formula; symmetry; functional; result
cubic Cs2TlRuF6; Fm-3m; r²SCAN; site moments (Ru) 0.64 μB
orthorhombic Fe2NiRh; Cmmm; r²SCAN; "site moments (Fe) 3.25 μB; site moments (Ni) 0.89 μB; site moments (Rh) 0.83 μB"
NaCrBr4; C2/m; r2SCAN+U+rVV10; site moments (Cr) 2.92 μB
Co2Cu; P-3m1; r²SCAN; site moments (Co) 1.90 μB
tetragonal Fe6RhPt; P4/mmm; r²SCAN; "site moments (Rh) 1.01 μB; site moments (Pt) 0.55 μB"
monoclinic CsV2Cl6; C2/m; r2SCAN+U+rVV10; site moments (V) 2.15 μB
hexagonal Sc6PtBi2; P-62m; r²SCAN; "site moments (Pt) 0.12 μB; site moments (Bi) -0.04 μB"
rhombohedral FeTi3Sb2(PO4)6; R3; r2SCAN+U; site moments (Fe) 3.40 μB
tetragonal Cr6MnFe; P4/mmm; r²SCAN; "site moments (Mn) -3.38 μB; site moments (Fe) -0.51 μB"
tetragonal La2Mo2O7; I41/a; r2SCAN+U; site moments (Mo) 1.18 μB
monoclinic Ba4IrAu; C2/c; r2SCAN+rVV10; site moments (Ir) 0.03 μB
triclinic TlCu2(SeO3)2; P-1; r²SCAN; site moments (Cu) 0.37 μB